Relaxed structures from a DFT study of the reaction SiH2SiH2* → 2 SiH2* on Si-terminated Mo3Si(110) precovered with 5.9 O per nm²

They can include metastable forms and reference structures, such as a clean host or a free molecule. Learned potentials proposed many of the starting structures, and made any amorphous part.

A slab (Mo48O8Si24), relaxed in rev-vdW-DF2 with the first 32 atoms held:
80
Lattice="11.9807 0 0 -3.9936 11.2955 0 0 0 22.5" pbc="T T F"
Si 5.99 0 6
Si 9.984 1.412 6
Si 1.997 2.824 6
Si 5.99 4.236 6
Si -1.997 5.648 6
Si 1.997 7.06 6
Si 5.99 8.472 6
Si -1.997 9.884 6
Mo 0.499 0.706 6.865
Mo 3.494 0.706 6.865
Mo -0.499 3.53 6.865
Mo 8.486 3.53 6.865
Mo 4.493 6.354 6.865
Mo 7.488 6.354 6.865
Mo 0.499 9.178 6.865
Mo 3.494 9.178 6.865
Mo 7.987 0.706 7.729
Mo 5.99 2.118 7.729
Mo 3.994 3.53 7.729
Mo 1.997 4.942 7.729
Mo 0 6.354 7.729
Mo -1.997 7.766 7.729
Mo 7.987 9.178 7.729
Mo 5.99 10.589 7.729
Mo 1.498 2.118 8.594
Mo 10.483 2.118 8.594
Mo 6.489 4.942 8.594
Mo 9.485 4.942 8.594
Mo 2.496 7.766 8.594
Mo 5.491 7.766 8.594
Mo -1.498 10.589 8.594
Mo 1.498 10.589 8.594
Si 0.006 0.013 9.428
Si 7.991 2.8 9.441
Si -0.005 8.494 9.444
Si 4.011 1.408 9.465
Si -0.007 4.228 9.46
Si 3.992 5.66 9.481
Si 7.959 7.044 9.457
Si 3.996 9.869 9.459
Mo 9.472 0.628 10.289
Mo 5.487 3.451 10.343
Mo 1.474 6.285 10.312
Mo -1.452 6.408 10.315
Mo -2.557 9.104 10.304
Mo 6.542 9.24 10.335
Mo 6.561 0.735 10.379
Mo 2.558 3.57 10.354
Mo 1.947 0.724 11.12
Mo 7.957 4.934 11.148
Mo 1.943 9.209 11.148
Mo -0.054 2.156 11.158
Mo 9.9 3.507 11.161
Mo 5.923 6.36 11.169
Mo 3.977 7.846 11.226
Mo -0.068 10.63 11.194
Mo 0.416 4.923 12.137
Mo 8.462 7.697 12.114
Mo -0.511 7.839 12.072
Mo 4.458 10.544 12.107
Mo 7.523 10.676 12.091
Mo 7.551 2.013 12.236
Mo 4.488 2.124 12.176
Mo 3.446 4.981 12.197
Si 9.993 1.35 12.705
Si 9.967 5.68 12.704
Si 1.85 7.147 12.699
Si -2.103 9.833 12.685
Si 2.007 2.619 12.768
Si 6.187 4.268 12.77
Si 6.221 8.559 12.786
Si 1.989 11.07 12.811
O 0.515 3.141 13.235
O 5.226 5.525 13.241
O 4.596 8.664 13.19
O 4.5 0.301 13.277
O 7.302 0.316 13.649
O 6.077 2.823 13.583
O 3.299 3.266 13.588
O 2.002 5.725 13.58
